- Ba₃S₇Ti₂ (I4/mmm): DFT-r2SCAN hydrostatic pressure coefficient of the energy gap -21.3 meV/GPa, computed slope of Eg versus the natural logarithm of volume 1.41 eV, computed direct-gap volume deformation potential aV 1.42 eV, bulk modulus 65.9 GPa
- SrCa2RhO6 (P21/c): DFT-r2SCAN hydrostatic pressure coefficient of the energy gap 3.4 meV/GPa, computed slope of Eg versus the natural logarithm of volume -0.36 eV, computed direct-gap volume deformation potential aV -0.36 eV, d(log moment)/d(log volume) 0.12, bulk modulus 105 GPa
- AlBiS₅Sr₂ (Cmc2₁): DFT-r2SCAN hydrostatic pressure coefficient of the energy gap -18.0 meV/GPa, computed slope of Eg versus the natural logarithm of volume 0.86 eV, computed direct-gap volume deformation potential aV 0.38 eV, bulk modulus 47.9 GPa
- Li2NiGe3O8 (P4332): r2SCAN+U hydrostatic pressure coefficient of the energy gap 35.0 meV/GPa, computed slope of Eg versus the natural logarithm of volume -5.18 eV, computed direct-gap volume deformation potential aV -5.23 eV, d(log moment)/d(log volume) -0.02, bulk modulus 148 GPa